HSE06 on r2SCAN geometries gives an Rh atom dissolved interstitially in amorphous Hf2Si2O5N2 (charge state -1, E_F at midgap, averaged over the lowest-energy site of each cell) (remark: not checked against measurements; a learned potential made the glass) a solution energy referenced to the isolated Rh atom of -2.21 eV.
DFT (PBEsol) gives Cl substituting for Cu at the (112)[1-10] symmetric tilt grain boundary in θ-CuAl2 (1.21 solute atoms per nm²) (remark: not checked against measurements; may include another fault beside the boundary; a lower structure may exist) a segregation energy at the most favourable site relative to the corresponding bulk CuAl2 site, negative if bound of -1.55 eV.
r2SCAN ΔSCF gives a Sc–Cu defect pair (Sc_Hf–Cu_i) in monoclinic hafnium oxide (charge +2, atom: Sc with 7 O at 2.04 to 2.30 Å and 1 Cu at 2.55 Å, part of the defect) (remark: such values missed their lab check, which had only other elements) a Sc 2p core-level binding energy shift relative to substitutional Sc on the Hf site in charge state -1 of 0.61 eV, an initial-state Sc 2p binding-energy shift with respect to the Sc_Hf defect with charge -1 of 0.64 eV and a final-state contribution to the Sc 2p core-level shift relative to Sc on the Hf site in charge state -1 of -0.03 eV.
DFT (r2SCAN) predicts that the recoil ejection of Al from the surface of unterminated amorphous Al2O3 (Al bonded to 4 O atoms of the slab and 1.23 Å lower than the highest atom, initial velocity along the outward normal, 1.11 nm² supercell, T = 0 K) (remark: a learned potential made the glass) has a mean Al–O anchoring bond length, pre-kick of 1.76 Å, a net Bader charge of the kicked aluminum atom prior to recoil of 2.45 e and an average net atomic charge (Bader) per O atom bonded to it before the recoil is applied of -1.65 e.
ωB97M-V/SMD//B3LYP-D4 predicts that Ga–O bond cleavage in Ga(OH)F(H2O)-OGa(OH)2(H2O) (a cluster model of Ga2O3) by H2O2 in aqueous solution with the reagent's O–O bond left intact (plus 3 explicit H2O, etchant conc. 1 M, route beginning with attachment of the incoming group to the metal) (remark: this method missed its lab check; the metal has fewer neighbors than in many solids, so may react far more easily than its film; the metal may hold too few waters; ωB97M-V's barriers on metals are below measured ones; forms with a further bridge, which can be much lower, were left out) has an electronic part (gas phase) of the Gibbs activation barrier at 25 °C of 45.8 kJ mol⁻¹, a continuum solvation contribution to the Gibbs energy of activation at 25 °C of -2.6 kJ mol⁻¹, a ZPE contribution to ΔG‡ at 25 °C of -4.3 kJ mol⁻¹, a thermal enthalpy contribution to ΔG‡ at 25 °C of -2.7 kJ mol⁻¹ and an entropic contribution (−TΔS‡) to the Gibbs free energy of activation at 25 °C of 4.3 kJ mol⁻¹.
G0W0@ωB97X-D3(BJ)//ωB97X-D3(BJ) gives gaseous AlCl2(hmds) (name: (bis(trimethylsilyl)amido)dichloroaluminium) (remark: not checked against measurements) an IE of occupied level 14, numbered from the top with degenerate levels merged of 14.9 eV, an IE of occupied level 15, numbered from the top with degenerate levels merged of 15.8 eV, an IE of occupied level 16, numbered from the top with degenerate levels merged of 16.8 eV, an IE of occupied level 17, numbered from the top with degenerate levels merged of 22.3 eV, an IE of occupied level 18, numbered from the top with degenerate levels merged of 22.8 eV and an IE of occupied level 19, numbered from the top with degenerate levels merged of 23.2 eV.
harmonic transition-state theory on rev-vdW-DF2 gives the reaction Rh(CH2CHCHCH2)(Cp)* → Rh(CH2CHCCH2)(Cp)* + H* on Rh(111) precovered with 10.2 O per nm² (1.57 nm² cell) (remark: this method missed its lab check on clean surfaces' barriers; any barrier to entering the layer is left out; may be too fast, as any rise to the separated fragments isn't counted) a decadic logarithm of the reactive sticking coefficient at 300 °C in the absence of blocking by the layer of -0.4.
DFT (r2SCAN) predicts that one Ar atom captured by the Ti monovacancy in titanium carbide in Fm-3m (remark: not checked against measurements; the lowest interstitial has a host atom off its site, which may take a high barrier to reach; the lone vacancy reconstructs, with host C displaced off the lattice sites) has a base-10 logarithm of the number of vacancies per host atom needed to bind half of the argon atoms at 100 °C of -63.0, a base-10 logarithm of the number of vacancies per host atom needed to bind half of the argon atoms at 400 °C of -34.7 and a base-10 logarithm of the number of vacancies per host atom needed to bind half of the argon atoms at 800 °C of -21.5.
DFT (r2SCAN) gives a Mg-on-Ga substitution (MgGa) in gallium nitride (charge -1, C3v symmetry, local vibrational mode: the highest of 2, 2-fold degenerate, in a phonon gap) a proportion of the vibrational mode's kinetic energy localised on the magnesium of the defect of 0.41, a largest single-atom fractional contribution to the kinetic energy of the mode among 5 nearby gallium atoms of 0.05, a squared amplitude of the normalised mass-weighted eigenvector on a nearby Ga atom (2nd largest value among 5 such atoms) of 0.05, a modal KE fraction (nearby Ga, 3rd highest value of 5) of 0.05, a fraction of the mode's kinetic energy on a nearby Ga atom (4th largest contribution among 5 such atoms) of 0.04 and a fraction of the mode's kinetic energy on a nearby Ga atom (5th largest contribution among 5 such atoms) of 0.03.
RPBE//r2SCAN+rVV10 predicts that the etch step *PH2 + *PH → *P + PH3(g) (PH3 forming from PH2 and a neighbouring PH; once the site has reacted with 3 HCl) on bare InP(110) (1.47 nm² cell) (remark: not checked against measurements; a better way to the gas may need less; the reference surface relaxed to a lower form) has a desorption energy of the volatile product of 0.53 eV.
rev-vdW-DF2 predicts that the Co(CO)3(NO) adsorbate on the Si termination of CoSi2(111) with an existing CH3 adlayer (5.4 CH3 nm⁻²) (1.12 nm² surface supercell) (remark: this method missed its lab check on clean surfaces; the surface itself rearranges) has a surface binding energy of the adsorbate, E_b (negative if bound) of -1.01 eV.
r2SCAN ΔSCF gives a Ga atom (with a share of the trapped electrons; neighbours O at 1.87, 1.87 and 1.89 Å; nearest metal Ga at 2.64 Å; 1.59 Å from the defect) at an O vacancy (charge 0; the missing O was bonded to 1 In and 2 Ga; nearest metals Ga at 1.6 Å, Ga at 1.6 Å, In at 2.3 Å, Ga at 3.5 Å and Ga at 3.8 Å) in amorphous In-Ga-Zn oxide (In:Ga:Zn = 2:3:1) (remark: not checked against measurements; a learned potential made the glass) a Ga 2p chemical shift in binding energy, referenced to the average of all Ga sites in the defect-free film of -0.35 eV.